Computed values

Task: estimate the rVV10 result for Ti₂CSe₂ (I4/mmm) (lattice parameters set to Ti₂CS₂ values) (remark: without LO-TO splitting).
Answer: top optical phonon 556 cm-1

Task: estimate the PBE result for Al₆P₂As₃Sb (Cm) (uniaxial strain ∥ [001]: +1.6%, transverse dimensions constant) (remark: without LO-TO splitting).
Answer: top optical phonon 383 cm-1

Task: estimate the PBE+D3(BJ) result for HgSe2 (Pa-3) (remark: without LO-TO splitting).
Answer: top optical phonon 253 cm-1

Task: estimate the MACE-MPA-0+D3(BJ) (machine-learned potential) result for HfSeTe (P2/m) (remark: without LO-TO splitting).
Answer: top optical phonon 191 cm-1

Q: What does PET-OMAD-S (machine-learned potential) give for GeSi₈C (Imm2) (remark: without LO-TO splitting)?
A: The top optical phonon is 570 cm-1.

Task: estimate the PBE+D3(BJ) result for In2SeS (P-6m2) (remark: without LO-TO splitting).
Answer: top optical phonon 272 cm-1

Task: estimate the CHGNet 0.3.0 (machine-learned potential) result for AlB2-type TaB2 (P6/mmm) (remark: without LO-TO splitting).
Answer: top optical phonon 626 cm-1

Task: estimate the PBE result for rock-salt ZrN (Fm-3m) (remark: without LO-TO splitting).
Answer: top optical phonon 481 cm-1

Q: What does LDA give for Pb₂SSe (Pmmn) (pressurized to 1.5 GPa) (remark: without LO-TO splitting)?
A: The top optical phonon is 193 cm-1.

Task: estimate the PBEsol result for Sc₂Ti₂O₇ (Fd3̄m) (lattice parameters set to Yb₂Ti₂O₇ values) (remark: without LO-TO splitting).
Answer: top optical phonon 769 cm-1

Task: estimate the PBEsol result for PbHgTe₂ (R3̄m) (remark: without LO-TO splitting).
Answer: top optical phonon 108 cm-1

Task: estimate the SevenNet-l3i5+D3(BJ) (machine-learned potential) result for ScZnInO₄ (R3m) (-2.4% strain applied along the [112̄0] axis) (remark: without LO-TO splitting).
Answer: top optical phonon 612 cm-1

Q: What does SevenNet-0 (machine-learned potential) give for Ni4MnAl3 (Im-3m) (remark: without LO-TO splitting)?
A: The top optical phonon is 303 cm-1.

Task: estimate the PET-OMat-S (machine-learned potential) result for LaNiIn₂ (Cmmm) (remark: without LO-TO splitting).
Answer: top optical phonon 229 cm-1

Task: estimate the MACE-MPA-0 (machine-learned potential) result for YAgO₂ (P6̄m2) (initial structure: P6̄m2) (remark: without LO-TO splitting).
Answer: top optical phonon 396 cm-1

Q: What does PBEsol give for Ba₂ZrSnO₆ (Fm3̄m) (remark: without LO-TO splitting)?
A: The top optical phonon is 770 cm-1.

Q: What does PBEsol give for CdRh2O4 (Fd-3m) (on the lattice of ZnRh2O4) (remark: without LO-TO splitting)?
A: The top optical phonon is 699 cm-1.

Task: estimate the GFN1-xTB (tight binding) result for PbGe₇ (P3m1) (remark: without LO-TO splitting).
Answer: top optical phonon 224 cm-1

Task: estimate the r²SCAN result for LiIrAl₂ (Fm3̄m) (remark: without LO-TO splitting).
Answer: top optical phonon 455 cm-1

Q: What does PBEsol give for rock-salt TiC (Fm-3m) (remark: without LO-TO splitting)?
A: The top optical phonon is 541 cm-1.

Task: estimate the PBE result for spinel HgAl₂S₄ (remark: without LO-TO splitting).
Answer: top optical phonon 415 cm-1

Q: What does PET-OMat-S (machine-learned potential) give for IrRhAl₂ (P4/mmm) (biaxially strained by +2% in the (001) plane) (remark: without LO-TO splitting)?
A: The top optical phonon is 391 cm-1.

Task: estimate the PET-OMAD-S (machine-learned potential) result for Zr₄AlGe (P6̄m2) (remark: without LO-TO splitting).
Answer: top optical phonon 306 cm-1

Task: estimate the PBEsol result for gamma′-TiNi₃ (remark: without LO-TO splitting).
Answer: top optical phonon 280 cm-1